gas-phase ligand exchange via proton transfer IrCl3 + HN(CH3)2 → Ir(N(CH3)2)Cl2 + HCl; ωB97M-V//ωB97X-D3(BJ) (remark: this method missed its lab check on activation energies; strong spin-orbit coupling is left out); activation enthalpy at 298 K (from separated reactants, singlet path) -13.8 kJ/mol
the gas-phase protolysis Hf(NH2)Cl3 + NH3 → Hf(NH2)2Cl2 + HCl; CCSD(T)//ωB97X-D3(BJ) (remark: the same calculation in ωB97M-V missed its lab check on activation energies; the saddle lies below the separated products; its basis overbinds saddles with such heavy atoms, so the barrier is probably too low); activation enthalpy at 298 K (from separated reactants, singlet path) 73.0 kJ/mol
the gas-phase ligand exchange Ga(CH3)3 + SiF4 → Ga(CH3)2F + SiF3CH3; ωB97M-V//ωB97X-D3(BJ) (remark: not checked against measurements); activation enthalpy at 298 K (from separated reactants, singlet path) 65.1 kJ/mol
Mo(CH2CHCH2)4 + SiH4 → Mo(CH2CHCH2)3(SiH3) + CH3CHCH2 (silylation, gas phase); ωB97M-V//ωB97X-D3(BJ) (remark: not checked against measurements; part of the path wasn't followed, so the barrier may be higher); activation enthalpy at 298 K (from separated reactants, singlet path) 104.8 kJ/mol
gas-phase protolysis Rh(EtCp)(chd) + CH3OH → Rh(CH3O)(chd) + EtCpH, EtCpH: 1-ethylcyclopentadiene, chd: 1,3-cyclohexadiene; PW6B95-D3(BJ)//ωB97X-D3(BJ) (remark: the same calculation in ωB97M-V missed its lab check on activation energies; the saddle lies below the separated products); activation enthalpy at 298 K (from separated reactants, singlet path) 135.5 kJ/mol
the gas-phase protolysis HfCl3F + HCl → HfCl4 + HF; ωB97M-V//ωB97X-D3(BJ) (remark: this method missed its lab check on activation energies; the saddle lies below the separated products); activation enthalpy at 298 K (from separated reactants, singlet path) 21.8 kJ/mol
gas-phase protolysis Co(EtCp)2 + HCOOH → Co(EtCp)(HCOO) + EtCpH, EtCpH: 1-ethylcyclopentadiene; r2SCAN-D4//ωB97X-D3(BJ) (remark: the same calculation in ωB97M-V missed its lab check on activation energies); activation enthalpy at 298 K (from separated reactants, quartet path) 66.4 kJ/mol
gas-phase silylation Ti(CH3)2Cp2 + SiH4 → Ti(SiH3)(CH3)Cp2 + CH4; ωB97M-V//ωB97X-D3(BJ) (remark: not checked against measurements); activation enthalpy at 298 K (from separated reactants, singlet path) 120.5 kJ/mol
ZrCl4 + Si2Cl6 → Zr(SiCl3)Cl3 + SiCl4 (silylation, gas phase); r2SCAN-D4//ωB97X-D3(BJ) (remark: not checked against measurements); activation enthalpy at 298 K (from separated reactants, singlet path) 182.4 kJ/mol
gas-phase protolysis SiH3N(CH3)2 + (CH3)2NNH2 → SiH2(N(CH3)2)(NHN(CH3)2) + H2; PBE0-D3(BJ)//ωB97X-D3(BJ) (remark: the same calculation in ωB97M-V missed its lab check on activation energies); activation enthalpy at 298 K (from separated reactants, singlet path) 125.9 kJ/mol
the gas-phase protolysis Si(OCH3)4 + PH3 → CH3OSi(OCH3)(PH2)OCH3 + CH3OH; r2SCAN-D4//ωB97X-D3(BJ) (remark: the same calculation in ωB97M-V missed its lab check on activation energies); activation enthalpy at 298 K (from separated reactants, singlet path) 195.7 kJ/mol
the gas-phase abstraction Cu(iPr-amd) + NH2 → Cu(CH3CH(CH2)NC(CH3)NCH(CH3)CH3) + NH3, iPr-amd: N,N'-diisopropylacetamidinate; r2SCAN-D4//ωB97X-D3(BJ) (remark: the same calculation in ωB97M-V missed its lab check on activation energies; the saddle lies below the separated products); activation enthalpy at 298 K (from separated reactants, doublet path) -123.9 kJ/mol
protolytic elimination of HCl from GeClI3 + HI to form GeI4 in the gas phase; CCSD(T)//ωB97X-D3(BJ) (remark: the same calculation in ωB97M-V missed its lab check on activation energies; its basis overbinds saddles with such heavy atoms, so the barrier is probably too low); activation enthalpy at 298 K (from separated reactants, singlet path) 144.0 kJ/mol
vapor-phase oxidative addition (OA) step CuI + H2O → CuH(OH)I; r2SCAN-D4//ωB97X-D3(BJ) (remark: the same calculation in ωB97M-V missed its lab check on activation energies; part of the path wasn't followed, so the barrier may be higher); activation enthalpy at 298 K (from separated reactants, triplet path) 211.7 kJ/mol
protolytic elimination of H2 from SiH2FN(CH3)2 + HF to form SiHF2N(CH3)2 in the gas phase; PW6B95-D3(BJ)//ωB97X-D3(BJ) (remark: the same calculation in ωB97M-V missed its lab check on activation energies); activation enthalpy at 298 K (from separated reactants, singlet path) 94.7 kJ/mol
gas-phase protolysis WH2Cp2 + HN(CH3)2 → WH(N(CH3)2)Cp2 + H2; r2SCAN-D4//ωB97X-D3(BJ) (remark: the same calculation in ωB97M-V missed its lab check on activation energies); activation enthalpy at 298 K (from separated reactants, singlet path) 250.7 kJ/mol
ligand-exchange channel of the gas-phase MoF5 + SiH3N(CH3)2 reaction leading to Mo(N(CH3)2)F4 + SiH3F; ωB97M-V//ωB97X-D3(BJ) (ωB97X-V for some structures) (remark: not checked against measurements); activation enthalpy at 298 K (from separated reactants, doublet path) -67.1 kJ/mol
the gas-phase protolysis SiH3N(CH3)2 + HBr → SiH2BrN(CH3)2 + H2; PW6B95-D3(BJ)//ωB97X-D3(BJ) (remark: the same calculation in ωB97M-V missed its lab check on activation energies); activation enthalpy at 298 K (from separated reactants, singlet path) 92.9 kJ/mol
VCl4 + SiH4 → V(SiH3)Cl3 + HCl (silylation, gas phase); ωB97M-V//ωB97X-D3(BJ) (remark: not checked against measurements); activation enthalpy at 298 K (from separated reactants, doublet path) 155.2 kJ/mol
gas-phase ligand-exchange reaction WO2Cl2 + SiH2I2 → WO2ClI + SiH2ClI; PW6B95-D3(BJ)//ωB97X-D3(BJ) (remark: not checked against measurements); activation enthalpy at 298 K (from separated reactants, singlet path) 82.3 kJ/mol
protolytic elimination of HCl from WO2Cl2 + CH3CH2OH to form WO2(CH3CH2O)Cl in the gas phase; PW6B95-D3(BJ)//ωB97X-D3(BJ) (remark: the same calculation in ωB97M-V missed its lab check on activation energies); activation enthalpy at 298 K (from separated reactants, singlet path) 16.3 kJ/mol
gas-phase abstraction step Cu(iPr-AMD) + O → Cu(CH3CH(CH3)NC(CH2)NCH(CH3)CH3) + OH, iPr-amd: N,N'-diisopropylacetamidinate; PW6B95-D3(BJ)//ωB97X-D3(BJ) (remark: the same calculation in ωB97M-V missed its lab check on activation energies; the saddle lies below the separated products); activation enthalpy at 298 K (from separated reactants, triplet path) -130.0 kJ/mol
the gas-phase silylation MoCl4 + Si2Cl6 → Mo(SiCl3)Cl3 + SiCl4; PW6B95-D3(BJ)//ωB97X-D3(BJ) (remark: not checked against measurements); activation enthalpy at 298 K (from separated reactants, triplet path) 148.5 kJ/mol
protolytic elimination of CH4 from In(CH3)(OH)2 + H2O to form In(OH)3 in the gas phase; ωB97M-V//ωB97X-D3(BJ) (remark: this method missed its lab check on activation energies); activation enthalpy at 298 K (from separated reactants, singlet path) 78.0 kJ/mol